First-principles data

When P on the Ru site at the coincidence interface between RuAl(110) and Si-terminated 3C-SiC(111) (1 solute per 1.64 nm², 13:20 surface unit cell match, twist angle 16.1°, SiC strain 0.8% and -1.3%) is calculated with r²SCAN (remark: not checked against measurements; an idealized interface, with no sites tried inside the SiC; the host has moments that may be an artifact), the E_seg,min (from a substitutional site in bulk RuAl, negative if bound) is -0.91 eV.

When W-for-Al substitution at the Σ7 (321)[-111] STGB of CsCl-type RuAl (substitutional at the most open Al site, one solute per 1.00 nm²) is calculated with r²SCAN (remark: not checked against measurements), the bulk-to-segregation-site energy difference for the solute, substitutional in bulk RuAl as reference (negative = exothermic segregation) is 0.38 eV.